Formula; Symmetry; Case; Theory; Remark; Result
uncovered monoclinic ZrO2 (001); -; etch step Br2(g) → Br (on 1 O) + Br (on 2 Zr), with the surface's O-Zr and Zr-O formed, and O-Zr and Zr-O parted (Br2 breaking its Br-Br bond), 1.07 nm² cell; HSE06-D3(BJ)//r²SCAN+rVV10; "not checked against measurements; a higher saddle may lie on the way; the saddle covers only a later part of the step; the saddle may be that of another motion; the surface is metastable, as it has a lower form"; "activation barrier (from the start of the path) 0.33 eV; transition-state energy (relative to the separated reactants) -1.60 eV"
grain boundary diffusion of Pd along the Σ5 (310)[001] symmetric tilt grain boundary in fcc Rh; -; -; GGA-PBEsol; the same calculation in r2SCAN missed its lab check; segregation energy from its most stable site in bulk Rh (negative if bound) -0.36 eV
the reaction Ru(CH2CHCHCH2)(PhEt)* → Ru(cyclo[C(CHCH3)CHCHCHCHCH])(CH2CHCHCH2)* + H* on Ru(0001) precovered with 5.0 O per nm²; -; 1.59 nm² cell, PhEt: ethylbenzene; harmonic transition-state theory on rev-vdW-DF2; "this method missed its lab check on clean surfaces' barriers; may be too fast, as any rise to the separated fragments isn't counted"; log10 of the reaction probability per collision from the gas (300 °C, if the layer doesn't block it) 0.0
clean, 2×1-reconstructed (001) face of silicon; -; band of the wag of BH2 bonded to Ge (one mode per cell) at the reacting site after the step BH3(g) → BH2* + H* (at neighbouring atoms of two dimers in one row (bare Si and bare Ge)), 2.4 nm² cell; r²SCAN+rVV10; "not checked against measurements; the product may have lower forms"; infrared intensity (per cell, field normal to the surface) 4.7 km/mol
a free-standing (001) film of 8 cation layers cut from polar orthorhombic (Pca21) Hf0.5Zr0.5O2; -; polar axis c, Hf and Zr in alternate planes, in-plane lattice relaxed, with areas as cut, bare, faces named by its polarization as cut; HSE06 on r²SCAN+rVV10 geometries; "not checked against measurements; the film left that phase as it relaxed, and what it became depends on the search"; "excess energy per surface area (mean of both faces, relative to the crystal) 1.096 J/m²; energy relative to the bulk monoclinic (P21/c) phase 293.2 meV per cation"
Si–O bond-breaking reaction between H2O and the organosilicate low-k model compound Si(CH3)F2-OSiH3 in the aqueous phase; -; 3 further explicit waters, in pure water, associative path; r²SCAN-D4/SMD//B3LYP-D4; this method missed its lab check; "Gibbs energy barrier at 25 °C (largest rise from the reactants or any minimum reached first) 60.4 kJ/mol; log10 of the Eyring rate per bond in s⁻¹ (25 °C, in pure water) 2.2"
low quartz (silicon(IV) oxide); -; S_O–Hf_Si pair, charge -1, spin 1/2, about C1 symmetry, nucleus: O with 2 Si at 1.59 to 1.64 Å, 3.82 Å from the atom with the most spin; DD-PBE0 on HSE06 geometries; this charge is never the stable one; "isotropic ¹⁷O hyperfine coupling a -17.6 MHz; axial ¹⁷O hyperfine coupling b (A∥ = a + 2b) -4.28 MHz; quadrupole coupling eQVzz/h of ¹⁷O -5.12 MHz; net spin on the atom (in its Voronoi cell) 0.036 electrons"
β-gallia; C2/m; Zn_Ga–F_O pair, charge 0, on the O site with 3 Ga at 1.84 to 1.94 Å and the Ga site with 4 O at 1.84 to 1.87 Å, atom: F with 2 Ga at 2.06 Å, 1 Zn at 2.09 Å and 1 O at 2.57 Å, part of the defect; HSE06 ΔSCF on r²SCAN geometries; such values missed their lab check, which had only other elements; core-level F 1s binding-energy shift (relative to F on O's site at charge +1) -0.89 eV
oxygen interstitial defect in a-In-Ga-O, In/Ga = 1/5; -; at a site where it rests at charge 0 as a peroxide ion, with O bonded to Ga at 1.97 Å, Ga at 2.01 Å, and O bonded to Ga at 1.92 Å, Ga at 2.02 Å; HSE; "a learned potential made the glass; not checked against measurements, and a related check on crystals missed; one site in one model; includes a lasting rearrangement of the glass"; transition level above valence band (0/-2) 1.58 eV
pristine Mo(100) after an uptake of 5.1 F atoms nm⁻²; -; recoil ejection of F from the surface, kick along the outward normal to the F atom, which has 2 F-Mo bonds to the surface and is outermost, 0.79 nm² cell at 0 K; r²SCAN+rVV10 on r²SCAN geometries; "the same calculation in r2SCAN missed its lab check on differences between elements' cohesive energies; r2SCAN probably overstates the slab's magnetism"; frozen-atom removal energy (to take neutral F far away with every atom frozen) 5.77 eV
(111) BaF2; -; reaction Ba* + 2 F* + CH3OH(g) → Ba vacancy + BaF(OCH3)(g) + HF(g) at a top Ba atom (originally bonded to 7 F), 1.48 nm² cell; HSE06-D3(BJ)//r²SCAN+rVV10; r2SCAN+rVV10 missed its lab check on which materials etch; overall reaction energy per atom removed 6.59 eV
amorphous Ga-Zn-O with Ga:Zn = 1:5; -; "Zn atom (bonded to 4 O; 3.65 Å from the defect) at an O vacancy (charge +2; the missing O was bonded to 1 Ga and 3 Zn; nearest metals Zn at 2.2 Å, Zn at 2.4 Å, Zn at 2.8 Å, Ga at 2.9 Å and Ga at 3.1 Å)"; r²SCAN; "such values missed their lab check; a learned potential made the glass; includes a lasting rearrangement of the glass"; "quadrupole coupling C_Q of ⁶⁷Zn 10.3 MHz; field-gradient asymmetry η 0.58"